DFT results

crystal	symmetry	functional	result
YSc2AlN4	Pmmm	PBEsol	incompressibility 204 GPa
CuZrF6	P-31c	r2SCAN	net magnetic moment μ 0.1 μB per atom
C16H4F6N2S2	P-1	r2SCAN+D3(BJ)	formation enthalpy -0.4 eV per atom
C28H12F4N4O2S2	P-1	PBEsol+D3	theoretical minimum direct energy gap 0.282 eV